formula & system & theory & remark & infrared intensity (per cell, field normal to the surface) [km/mol] \\
\hline
α-cristobalite SiO2(101) with 4.9 single silanols per nm² & band of the Hf-N stretch of N bonded to two C and Hf (mixed with the rock of CH3 bonded to N; one mode per cell) at the reacting site after the step O-H* + HfCp(NMe2)3 → O-Hf(C5H5)(NMe2)2* + HNMe2, 1.6 nm² cell & rev-vdW-DF2 & not checked against measurements; the product may have lower forms & 0.2 \\
(2×1)-reconstructed Si(100) surface with each dimer capped by one NH2 and one H and all NH2 on the same side of the row & band of the Mo-Cl stretch of Cl bonded to Mo (mixed with the wag of NH2 bonded to Si; 2 modes per cell) at the reacting site after the step N-H* + MoO2Cl2 → N-MoO2Cl* + HCl, A_cell = 1.2 nm² & rev-vdW-DF2 & not checked against measurements; the product may have lower forms & 28 \\
(0001)-oriented β-Si3N4 with 6.0 NH2 and 6.0 NH surface species per nm² & band of the umbrella of CH3 bonded to N (mixed with the antisymmetric deformation of CH3 bonded to N; 4 modes per cell) at the reacting site after the step N-H* + SiMe2(NMe2)2 → N-SiMe(NMe2)2* + CH4, A_cell = 1.5 nm² & DFT (PBEsol) & not checked against measurements; the product may have lower forms & 4.6 \\